crystal; symmetry; system; method; remark; result
α-cristobalite SiO2(101) surface with 4.9 single silanol groups per nm²; -; "surface O atom (bonded to Si, and to La of the adsorbate; level with the adsorbate-free surface's top heavy atom) beside the adsorbed product of the step La-O-H* + HfCl4 → La-O-HfCl3* + HCl (earlier: LaCp3 binds at O-H and loses Cp as CpH, then H2O replaces the grafted group's Cp with OH, releasing CpH (twice)), coverage = 0.61/nm2"; r2SCAN+rVV10; the product may have lower forms; "bond length O-Si 1.59 Å; bond length O-La (to the adsorbate) 2.27 Å"
amorphous phase of InGaZnO4 (3 K/ps quench); -; "In atom (bonded to 6 O; to 7 O without the defect; 2.24 Å from the defect) at an O vacancy (charge +2; the missing O was bonded to 3 In and 1 Zn; nearest metals In at 2.2 Å, In at 2.3 Å, In at 2.6 Å, Zn at 2.7 Å and Ga at 3.1 Å)"; HSE06 on r2SCAN geometries; "such values missed their lab check, which had only other elements; a learned potential made the glass"; quadrupole coupling C_Q of ¹¹⁵In 157 MHz
monoclinic hafnium(IV) oxide; P21/c, No. 14; pair made of Al replacing Hf and N replacing O, charge -1, spin 1/2, on the O site with 3 Hf at a mean 2.08 Å, about C1 symmetry, nucleus: O with 1 Al at 1.85 Å and 2 Hf at 2.02 to 2.12 Å, 2.73 Å from the atom with the most spin; DD-PBE0 on HSE06 geometries; this charge is never the stable one; "isotropic ¹⁷O hyperfine coupling a -6.46 MHz; axial ¹⁷O hyperfine coupling b (A∥ = a + 2b) -2.89 MHz; quadrupole coupling eQVzz/h of ¹⁷O -1.00 MHz; net spin on the atom (in its Voronoi cell) 0.016 electrons"
Al-doped Σ13 (431)[-111] symmetric tilt grain boundary of bcc Mo; -; 0.99 solute atoms/nm²; PBEsol; the same calculation in r2SCAN missed its lab check; segregation energy from its most stable site in bulk Mo (negative if bound) (most stable site) -0.10 eV